We ran GGA-PBEsol on TiTa2W3 in P2/m and found that its longitudinal sound velocity v_l (polycrystalline) is 4.653 km/s, its S-wave velocity of the polycrystalline material is 2.252 km/s and its elastic-constant Debye temperature T_D is 297.6 K.

When GeC₃ in Imm2 is calculated with GGA-PBEsol, the longitudinal sound velocity v_l (polycrystalline) is 10.46 km/s, the S-wave velocity of the polycrystalline material is 6.673 km/s and the elastic-constant Debye temperature T_D is 1066 K.

When Mg₄ZnCdSe₆ in P1 is calculated with r²SCAN, the longitudinal sound velocity v_l (polycrystalline) is 4.394 km/s, the S-wave velocity of the polycrystalline material is 2.163 km/s and the elastic-constant Debye temperature T_D is 243.8 K.

We ran PET-OMAD-S+D3(BJ) (machine-learned potential) on LiTiPdGa in F4̄3m and found that its longitudinal sound velocity v_l (polycrystalline) is 5.448 km/s, its S-wave velocity of the polycrystalline material is 2.850 km/s and its elastic-constant Debye temperature T_D is 399.9 K.

We ran r²SCAN on ScTi in Pmma and found that its longitudinal sound velocity v_l (polycrystalline) is 5.778 km/s, its S-wave velocity of the polycrystalline material is 3.087 km/s and its elastic-constant Debye temperature T_D is 374.0 K.

When Hf₆W₃PdAu₂ in Cmmm is calculated with GGA-PBEsol, the longitudinal sound velocity v_l (polycrystalline) is 3.955 km/s, the S-wave velocity of the polycrystalline material is 1.939 km/s and the elastic-constant Debye temperature T_D is 246.5 K.

We ran GGA-PBEsol on In₄Bi₃SbS₁₂ in Pm and found that its longitudinal sound velocity v_l (polycrystalline) is 3.313 km/s, its S-wave velocity of the polycrystalline material is 1.742 km/s and its elastic-constant Debye temperature T_D is 202.4 K.

When AcLaTl2SeS3 in Pm is calculated with GGA-PBEsol, the longitudinal sound velocity v_l (polycrystalline) is 3.224 km/s, the S-wave velocity of the polycrystalline material is 1.764 km/s and the elastic-constant Debye temperature T_D is 189.0 K.

When TaNb3Au6 in Amm2 is calculated with GGA-PBEsol, the longitudinal sound velocity v_l (polycrystalline) is 4.146 km/s, the S-wave velocity of the polycrystalline material is 1.944 km/s and the elastic-constant Debye temperature T_D is 253.3 K.

We ran SevenNet-l3i5 (machine-learned potential) on W₃Fe in Fm3̄m (remark: not the ground state) and found that its longitudinal sound velocity v_l (polycrystalline) is 4.528 km/s, its S-wave velocity of the polycrystalline material is 1.957 km/s and its elastic-constant Debye temperature T_D is 265.3 K.

When Ca₂AuCu in Fm3̄m is calculated with SevenNet-l3i5 (machine-learned potential), the longitudinal sound velocity v_l (polycrystalline) is 3.439 km/s, the S-wave velocity of the polycrystalline material is 1.797 km/s and the elastic-constant Debye temperature T_D is 209.0 K.

When InGaAlBSb4 in Pm is calculated with PET-OMat-S (machine-learned potential), the longitudinal sound velocity v_l (polycrystalline) is 4.030 km/s, the S-wave velocity of the polycrystalline material is 2.226 km/s and the elastic-constant Debye temperature T_D is 241.8 K.

When Y3LuZn2In2 in P-4m2 is calculated with r²SCAN, the longitudinal sound velocity v_l (polycrystalline) is 4.071 km/s, the S-wave velocity of the polycrystalline material is 2.285 km/s and the elastic-constant Debye temperature T_D is 261.6 K.

We ran MACE-MPA-0 (machine-learned potential) on In₃AlSb₃As in Pmm2 and found that its longitudinal sound velocity v_l (polycrystalline) is 3.664 km/s, its S-wave velocity of the polycrystalline material is 1.924 km/s and its elastic-constant Debye temperature T_D is 200.7 K.

When BaSrMg4 in F-43m is calculated with MACE-MPA-0 (machine-learned potential), the longitudinal sound velocity v_l (polycrystalline) is 3.846 km/s, the S-wave velocity of the polycrystalline material is 2.247 km/s and the elastic-constant Debye temperature T_D is 231.8 K.

When Ti3GaC in Pm-3m is calculated with PET-OMat-S (machine-learned potential), the longitudinal sound velocity v_l (polycrystalline) is 7.129 km/s, the S-wave velocity of the polycrystalline material is 4.065 km/s and the elastic-constant Debye temperature T_D is 552.6 K.

When B₃N₂P in C222 is calculated with GFN1-xTB (tight binding), the longitudinal sound velocity v_l (polycrystalline) is 13.29 km/s, the S-wave velocity of the polycrystalline material is 8.320 km/s and the elastic-constant Debye temperature T_D is 1374 K.

When In₆PSb₃As₂ in C2 is calculated with PET-MAD-S 1.6 (machine-learned potential), the longitudinal sound velocity v_l (polycrystalline) is 3.810 km/s, the S-wave velocity of the polycrystalline material is 2.024 km/s and the elastic-constant Debye temperature T_D is 214.4 K.

When Cs₄Na₂Li₂Te₃Se in Fmm2 is calculated with GGA-PBEsol, the longitudinal sound velocity v_l (polycrystalline) is 2.628 km/s, the S-wave velocity of the polycrystalline material is 1.434 km/s and the elastic-constant Debye temperature T_D is 145.3 K.

When Ti₃NbW₂Al₂ in I4mm is calculated with GGA-PBEsol, the longitudinal sound velocity v_l (polycrystalline) is 5.459 km/s, the S-wave velocity of the polycrystalline material is 2.856 km/s and the elastic-constant Debye temperature T_D is 377.8 K.

We ran PET-OMAD-S (machine-learned potential) on Lu₃Al in Pm3̄m and found that its longitudinal sound velocity v_l (polycrystalline) is 3.621 km/s, its S-wave velocity of the polycrystalline material is 2.109 km/s and its elastic-constant Debye temperature T_D is 241.6 K.

When In₃AlSbAs₃ in Pm is calculated with GGA-PBEsol, the longitudinal sound velocity v_l (polycrystalline) is 4.147 km/s, the S-wave velocity of the polycrystalline material is 2.261 km/s and the elastic-constant Debye temperature T_D is 246.6 K.

We ran SevenNet-l3i5 (machine-learned potential) on PdC₂ in Pa3̄ and found that its longitudinal sound velocity v_l (polycrystalline) is 5.787 km/s, its S-wave velocity of the polycrystalline material is 2.341 km/s and its elastic-constant Debye temperature T_D is 358.6 K.

When LuZrRu₂ in Fm3̄m is calculated with GGA-PBEsol, the longitudinal sound velocity v_l (polycrystalline) is 4.950 km/s, the S-wave velocity of the polycrystalline material is 2.621 km/s and the elastic-constant Debye temperature T_D is 337.5 K.

When CsRb₂P in Fm3̄m is calculated with PET-OMat-S (machine-learned potential), the longitudinal sound velocity v_l (polycrystalline) is 2.336 km/s, the S-wave velocity of the polycrystalline material is 1.171 km/s and the elastic-constant Debye temperature T_D is 115.1 K.

When ZrRuTe in F-43m is calculated with PET-MAD-S 1.6 (machine-learned potential), the longitudinal sound velocity v_l (polycrystalline) is 4.966 km/s, the S-wave velocity of the polycrystalline material is 2.453 km/s and the elastic-constant Debye temperature T_D is 298.0 K.

When RuRh₃ in Pm3̄m is calculated with GGA-PBEsol, the longitudinal sound velocity v_l (polycrystalline) is 6.696 km/s, the S-wave velocity of the polycrystalline material is 3.906 km/s and the elastic-constant Debye temperature T_D is 542.4 K. In the lab, Rh0.75Ru0.25 (alloy, Fm-3m) shows a Debye temperature of 396.9 K (calorimetric, from 1.4 to 4.2 K data, low-temperature specific heat).

When V₅Pt in Cmmm is calculated with GGA-PBEsol, the longitudinal sound velocity v_l (polycrystalline) is 5.938 km/s, the S-wave velocity of the polycrystalline material is 2.941 km/s and the elastic-constant Debye temperature T_D is 416.0 K.

We ran MACE-MPA-0 (machine-learned potential) on TiAlCo4 in F-43m and found that its longitudinal sound velocity v_l (polycrystalline) is 6.394 km/s, its S-wave velocity of the polycrystalline material is 3.189 km/s and its elastic-constant Debye temperature T_D is 463.4 K.

We ran HSE06 on Sr₆Mg₃ZnCu₂ in Cmmm and found that its longitudinal sound velocity v_l (polycrystalline) is 3.368 km/s, its S-wave velocity of the polycrystalline material is 1.874 km/s and its elastic-constant Debye temperature T_D is 194.3 K.

We ran GGA-PBEsol on MgSeO₄ in Pmn2₁ and found that its longitudinal sound velocity v_l (polycrystalline) is 5.641 km/s, its S-wave velocity of the polycrystalline material is 3.212 km/s and its elastic-constant Debye temperature T_D is 466.5 K.

We ran GGA-PBEsol on Li4Ag4Se3S in Cm and found that its longitudinal sound velocity v_l (polycrystalline) is 3.521 km/s, its S-wave velocity of the polycrystalline material is 1.689 km/s and its elastic-constant Debye temperature T_D is 212.5 K.